formula & space group & system & method & result & observed \\
\hline
D019 Ti$_3$Al & - & yttrium-on-titanium substitution, sublattice concentration 1/18 & HSE06 & computed occupied-unoccupied gap 0.000 eV & - \\
In4BiSb3O8 & R-3m & - & r2SCAN & density 7.463 g/cm³; mean distance to the closest neighbouring atom 2.221 Å; cell parameter a 6.635 Å; lattice parameter c 20.34 Å; average distance between Bi and its 2 nearest neighbours 2.348 Å; average distance between Sb and its 2 nearest neighbours 2.288 Å & - \\
monoclinic NaSO$_2$ & P2/c & - & MACE-MPA-0 (machine-learned potential) & E$_{form}$ -1.6 eV/atom & formation enthalpy = -294.5 kcal/mol for Na2S2O4 (298 K) \\
tetragonal NdTeCl & P4/nmm & - & PBEsol & cell parameter a 4.408 Å; lattice parameter c 8.046 Å; density 6.527 g/cm³; mean distance to the closest neighbouring atom 3.013 Å; minimum interatomic distance 2.914 Å & - \\